DFT (PBEsol) run on equiatomic cobalt-iron (#221), in tension along [100], other stresses relaxed finished: strain energy at 1% tensile strain = 0.6 meV/atom, strain energy at 2.5% tensile strain = 3.2 meV/atom, strain energy at 5% tensile strain = 11.9 meV/atom, strain energy at 7.5% tensile strain = 24.7 meV/atom, strain energy at 10% tensile strain = 40.0 meV/atom, strain energy at 11.2% tensile strain = 48.0 meV/atom
harmonic transition-state theory on optB88-vdW//rev-vdW-DF2 run on reaction NiCp(NO)* → Ni(Cp)* + NO* on Ni-terminated δ-Ni2Si(100) (axes b < a < c) precovered with 7.6 H per nm², 1.05 nm² cell (remark: the same calculation in rev-vdW-DF2 missed its lab check on clean surfaces' barriers; the layer rearranges into a higher form than its reference, and a lower one may exist; may be too fast, as any rise to the separated fragments isn't counted) finished: log10 of the forward rate constant in s⁻¹ at 200 °C = 7.1, log10 of the forward rate constant in s⁻¹ at 300 °C = 8.2, log10 of the forward rate constant in s⁻¹ at 400 °C = 9.0, log10 of the probability of reaction per impinging gas molecule at 300 °C, provided the layer does not block it = 0.0
PBEsol on HSE06 geometries run on diamond (carbon), substitutional Ir dopant (IrC), charge 0, spin 1/2, about C3v symmetry, nucleus: C with 4 C at 1.51 to 1.55 Å, 3.83 Å from the atom with the most spin, mean of 3 alike finished: isotropic ¹³C hyperfine coupling constant = 36.8 MHz, ¹³C anisotropic hyperfine parameter b (A∥ = a + 2b) = 2.74 MHz, spin-up minus spin-down electron count in the atom's Voronoi cell = 0.026 electrons
r²SCAN ΔSCF on r²SCAN+rVV10 geometries run on amorphous Si3N4 with 4.3 NH2 and 4.3 NH per nm², C atom (in a molecule with no bond to the surface; bonded to 3 H and C; one of 2 alike) of intact adsorbed iPrOH, coverage 0.86 per nm² (remark: its lab check passed, but had no case like this; one small patch, and a learned potential made the glass; the surface is metastable, as it has a lower form) finished: C 1s BE (vs. E_vac of the adsorbate-free surface, one-point calibration to experiment) = 289.17 eV
r²SCAN+rVV10 run on perovskite BaTiO3 with 1 La for Ba and 1 Li for Ba in 8 formula units, lowest arrangement found, stress-free, space group P4mm, pseudocubic axes a ≤ b ≤ c (remark: not checked against measurements; includes local shifts around the defects) finished: average polar shift of Ti in the a direction = 0.000 Å, mean polar displacement Δ_Ti along b = 0.000 Å, mean Ti polar displacement along the c axis = 0.180 Å
r²SCAN+rVV10//rev-vdW-DF2 run on *CHCHCCHCHCHCCH + *O → *CHCHCCHCHCHCC + *OH on Rh(100) (remark: not checked against measurements) finished: energy change of the surface reaction, each species adsorbed on its own = 0.14 eV
rev-vdW-DF2 run on PF3 adsorbed on the (100) facet of NiAl with Al as the terminating layer (remark: this method missed its lab check on binding energies) finished: harmonic ΔG_ads at 200 °C, 10 Pa = -1.13 eV, harmonic ΔG_ads at 300 °C, 10 Pa = -0.89 eV, harmonic ΔG_ads at 400 °C, 10 Pa = -0.65 eV
r2SCAN meta-GGA run on wurtzite gallium(III) nitride, Zn–Si defect pair (ZnGa–SiGa), charge 0, C1 symmetry, local vibrational mode: the 8th highest of 8, in a phonon gap finished: fraction of the mode's kinetic energy on a nearby Zn atom = 0.03, angle of the mode eigenvector to the crystallographic c axis at the defect's silicon atom = 79 deg